Calculated properties

tetragonal Sn$_2$AlNi$_9$ [P4/mmm], in the Pt$_9$AlSn$_2$ lattice by N12 => DOS within ~0.4 eV of E$_F$ 1.409 states/eV per atom, spin polarisation of the electronic states near the Fermi level -12.27 %, maximum spin magnetic moment on a single atom 0.291 μ_B
monoclinic SnMgCu$_2$S$_3$Se [Cc], in the Cu$_2$CdSnS$_3$Se lattice by r2SCAN => average nearest-neighbor distance ⟨d$_{NN}$⟩ 2.357 angstrom, average distance from the Mg site to its 4 nearest neighbors 2.514 angstrom